1. dimer-reconstructed Si(100)-(2×1) surface with each dimer atom capped by one Cl, etch step (*Si)SiCl3 + Cl(g) → *Si• + SiCl4(g) (Cl• breaking the last Si-Si back bond; once the site has reacted with 2 Cl2), cell area 1.18 nm²: transition-state theory on r2SCAN+rVV10 (remark: this method missed its lab check on barriers; includes the strain of a crowded layer; semilocal DFT tends to lower or remove radicals' barriers) log10 of the first-order rate constant in s⁻¹ for reaction of the adsorbed reactant at 25 °C 5.1, log10 of the first-order rate constant in s⁻¹ for reaction of the adsorbed reactant at 250 °C 8.2, log10 of the first-order rate constant in s⁻¹ for reaction of the adsorbed reactant at 600 °C 9.9